Calculated properties

| formula | symmetry | system | functional | remark | effective formation energy at low temperature (stoichiometric crystal) [eV] |
|---|---|---|---|---|---|
| niobium disilicide | P6_222 | Nb_Si | RPBE + dilute-defect thermodynamics | not checked against measurements | 3.22 |
| pentatungsten trisilicide | I4/mcm | V_W, W on Wyckoff site 16k | r2SCAN + dilute-defect thermodynamics | not checked against measurements | 1.29 |
| platinum dialuminide | Fm-3m | V_Pt | r2SCAN + dilute-defect thermodynamics | not checked against measurements | 1.86 |
| yttrium monosilicide | Cmcm | Y_Si | PBEsol + dilute-defect thermodynamics | not checked against measurements | 4.71 |
| Al-Ti compound Al2Ti | Cmmm | Al_Ti, with lattice parameters ordered a < b | RPBE + dilute-defect thermodynamics | not checked against measurements | 1.05 |
| rhodium aluminide | Pm-3m | V_Al | RPBE + dilute-defect thermodynamics | not checked against measurements | 0.76 |
| palladium silicide | P-62m | V_Pd, Pd(3f) site | PBEsol + dilute-defect thermodynamics | not checked against measurements; the crystal distorts easily, so it may depend on the cell; may depend on the cell's size | 1.15 |
| Rh2Si | Pnma | Rh on Si's site | r2SCAN + dilute-defect thermodynamics | not checked against measurements | 1.42 |
| platinum silicide | Pnma | Si_i | RPBE + dilute-defect thermodynamics | not checked against measurements; the crystal distorts easily, so it may depend on the cell; a host atom left its site as it relaxed | 3.92 |
| hafnium disilicide | Cmcm | Hf_Si, 4c silicon site, first neighbor another silicon atom 2.58 Å away | r2SCAN + dilute-defect thermodynamics | not checked against measurements | 4.59 |
| dihafnium silicide | I4/mcm | V_Hf | PBEsol + dilute-defect thermodynamics | not checked against measurements | 4.00 |
| Zr-Al compound Zr3Al | Pm-3m | Zr_Al | PBEsol + dilute-defect thermodynamics | not checked against measurements | 0.87 |
| Al-Lu compound Al3Lu | Pm-3m | V_Al | RPBE + dilute-defect thermodynamics | not checked against measurements | 1.10 |
| calcium monosilicide | Cmcm | V_Ca | PBEsol + dilute-defect thermodynamics | not checked against measurements | 1.58 |
| vanadium disilicide | P6_222 | v_Si | RPBE + dilute-defect thermodynamics | not checked against measurements | 1.98 |
| Al2Lu | Fd-3m | Al on Lu's site | RPBE + dilute-defect thermodynamics | not checked against measurements | 1.47 |
| nickel monosilicide | Pnma | V_Ni | RPBE + dilute-defect thermodynamics | not checked against measurements | 1.26 |
| Zr-Al compound Zr4Al3 | P6/mmm | V_Al | PBEsol + dilute-defect thermodynamics | not checked against measurements | 2.01 |
| titanium disilicide | Cmcm | Ti_i, with one silicon atom dislodged from its original site | PBEsol + dilute-defect thermodynamics | not checked against measurements | 6.02 |
| AuAl | P21/m | Al vacancy, the 2e Al site whose nearest neighbor is Au at 2.61 Å, cell with β = 92° | PBEsol + dilute-defect thermodynamics | not checked against measurements | 1.05 |
| zirconium trialuminide | I4/mmm | Al_Zr, Strukturbericht D0_23 | r2SCAN + dilute-defect thermodynamics | not checked against measurements | 2.10 |
| purple plague | Fm-3m | Au_Al | RPBE + dilute-defect thermodynamics | not checked against measurements | 1.15 |
| Al3Li | Pm-3m | interstitial Al, having pushed one Li off its site | RPBE + dilute-defect thermodynamics | not checked against measurements; defects are too plentiful for the dilute model | 2.20 |
| Pd-Al compound Pd2Al3 | P-3m1 | Al_Pd | PBEsol + dilute-defect thermodynamics | not checked against measurements | 0.57 |
| ditantalum silicide | I4/mcm | V_Ta | PBEsol + dilute-defect thermodynamics | not checked against measurements | 2.78 |
| zirconium monosilicide | Cmcm | V_Si | RPBE + dilute-defect thermodynamics | not checked against measurements | 2.10 |
| Os-Al compound OsAl | Pm-3m | Os_i | PBEsol + dilute-defect thermodynamics | not checked against measurements; a host atom left its site as it relaxed; may not be converged with the cell's size | 6.68 |
| Al-W compound Al5W | P6_322 | W_Al, 6g Wyckoff site of Al | PBEsol + dilute-defect thermodynamics | not checked against measurements | 1.91 |
| tantalum disilicide | P6_222 | Ta_i | r2SCAN + dilute-defect thermodynamics | not checked against measurements; may not be converged with the cell's size | 6.97 |
| trimolybdenum silicide | Pm-3n | Mo_Si | PBEsol + dilute-defect thermodynamics | not checked against measurements | 1.86 |
| TiSi | Pnma | Si on Ti's site | r2SCAN + dilute-defect thermodynamics | not checked against measurements | 3.70 |
| Re-Al compound Re2Al | I4/mmm | Re_Al | PBEsol + dilute-defect thermodynamics | not checked against measurements | 1.39 |